Crystal & Theory & Remark & Adsorption free energy in the harmonic approximation at 200 °C and 10 Pa [eV] & Adsorption free energy in the harmonic approximation at 300 °C and 10 Pa [eV] & Adsorption free energy in the harmonic approximation at 400 °C and 10 Pa [eV] \\
\hline
adsorbed BH$_{3}$ on Mo(321) & optB88-vdW//rev-vdW-DF2 & the same calculation in rev-vdW-DF2 missed its lab check on binding energies & -1.51 & -1.26 & -1.02 \\
CH$_{3}$F(ads) on CoSi$_{2}$(111) with Si termination & r2SCAN+rVV10//rev-vdW-DF2 & the same calculation in rev-vdW-DF2 missed its lab check on binding energies & 0.76 & 0.94 & 1.12 \\
adsorbed CF$_{4}$ on Co(0001) & rev-vdW-DF2 & this method missed its lab check on binding energies & 0.90 & 1.10 & 1.30 \\
CH3N(CH3)CH2C(CH3)O adsorbed on Ni/Si-terminated NiSi(010) (axes b < a < c) & rev-vdW-DF2 & this method missed its lab check on binding energies & -1.25 & -0.91 & -0.57 \\
SiI$_{3}$OCH(CH$_{2}$N(CH$_{3}$)$_{2}$)(CH$_{3}$) adsorbed on a silicon-terminated NiSi$_{2}$(111) slab & optB88-vdW//rev-vdW-DF2 & the same calculation in rev-vdW-DF2 missed its lab check on binding energies & 0.09 & 0.41 & 0.73 \\
SiBr$_{3}$Cl(ads) on TaSi$_{2}$(10$\bar{1}$2) with Si termination & rev-vdW-DF2 & this method missed its lab check on binding energies & 0.80 & 1.06 & 1.32 \\
CH3C(CH2)CH3 adsorbed on Al/Co-terminated CoAl(110) & rev-vdW-DF2 & this method missed its lab check on binding energies & 0.11 & 0.39 & 0.66 \\
CH$_{3}$CH$_{2}$NHCH$_{3}$ adsorbed on Ni-terminated δ-Ni$_{2}$Si(100) (axes b < a < c) & rev-vdW-DF2 & this method missed its lab check on binding energies & -0.24 & 0.02 & 0.28 \\